r²SCAN+SOC gives the C$_\text{N}$ defect (next to 4 Ti and 2 Zr) in HfZr$_{2}$Ti$_{3}$N$_{6}$ in P2/m (1 in 12) a mean density of states in a window of roughly ±0.4 eV centred on E$_{F}$ of 0.390 states/eV per atom.
r2SCAN meta-GGA predicts that Sr$_{2}$Cu(101) surface in I4/mcm (10.3 Å film) (remark: doubtful: the cells may differ in a second way, such as a distortion that only some of them made, so their differences needn't come from the stated change) has a surface energy per unit area of 0.39 J/m².